Calculated properties

With r2SCAN+D3(BJ), we obtain for In substituting for Sn in TiSn2Se6 (P-3m1) (12.5% In) a unit cell dimension a of 3.737 Å, a unit cell dimension c of 18.57 Å, a mean dopant-site bond length (CN = 6) of 2.721 Å and a change in average atomic volume of 0.120 %. Calculations on ScGaO3 (R32) with PBEsol yield a unit cell dimension a of 5.154 Å, a unit cell dimension c of 13.93 Å, a D$_{calc}$ of 5.059 g cm⁻³, a mean nearest-neighbour distance of 1.994 Å and a mean nearest-neighbour (NN) distance of gallium for a coordination number of 6 of 2.027 Å. Calculations on orthorhombic Hg$_{4}$S$_{5}$Zn (No. 22) with PBE yield a unit cell dimension a of 5.858 Å, a lattice constant b of 5.855 Å, a unit cell dimension c of 29.75 Å, a D$_{calc}$ of 6.691 g cm⁻³, a mean nearest-neighbour distance of 2.533 Å and a mean nearest-neighbour (NN) distance of zinc for a coordination number of 4 of 2.405 Å. With PBE, we obtain for Ta substituting for Zr (site 1 of 2) in a sheet of Zr2N2ClBr (1 in 8) a unit cell dimension a of 3.643 Å, a thickness d from the bottommost to the topmost atom of 6.378 Å, a mean dopant-site bond length (CN = 4) of 2.028 Å and a relative variation of the area per atom of -0.229 %. Calculations on orthorhombic GeSiW (No. 59) with PBE yield a unit cell dimension a of 3.280 Å, a lattice constant b of 8.072 Å, a unit cell dimension c of 6.593 Å, a D$_{calc}$ of 10.83 g cm⁻³, a mean nearest-neighbour distance of 2.642 Å and a shortest interatomic distance of 2.616 Å. Calculations on In2CO (P3m1) with PBE yield a unit cell dimension a of 3.703 Å, a unit cell dimension c of 5.752 Å, a D$_{calc}$ of 6.262 g cm⁻³, a mean nearest-neighbour distance of 2.212 Å and a shortest interatomic distance of 2.193 Å. Experiment gives Ti (P63/mmc) a density of 4.5 g/cm³ (298 K). Experiment gives Ti (fcc, Fm-3m) a = 4.02 Å (film, nanostructure, nanocrystalline, initial growth stage, ion-beam sputtered). Calculations on fcc Ti with PBEsol yield a unit cell dimension a of 4.049 Å, a D$_{calc}$ of 4.789 g cm⁻³, a mean nearest-neighbour distance of 2.863 Å and a shortest interatomic distance of 2.863 Å. Calculations on monoclinic Pt$_{2}$S$_{2}$Se$_{4}$Sn (No. 5) with r2SCAN+D3(BJ) yield a unit cell dimension a of 6.354 Å, a lattice constant b of 11.05 Å, a unit cell dimension c of 5.884 Å, a D$_{calc}$ of 7.158 g cm⁻³, a mean nearest-neighbour distance of 2.466 Å and a lattice angle β of the conventional cell of 93.02 deg.